Li2NaO2Rb in Pmn2_1, (100) face, 5.2 Å thick film; DFT (PBEsol); CBM depth below vacuum 1.30 eV